First-principles data

HSEsol gives Zr6NO [R-3] a density of states within about 0.4 eV of the Fermi level of 0.460 states/eV per atom.
r2SCAN gives selenium substituting for fluorine in GaTlK₂F₆ [R3̄] (1 in 18) a mean distance from the doped site to its nearest neighbour of 2.598 Å and a change in volume per atom of 3.070 %.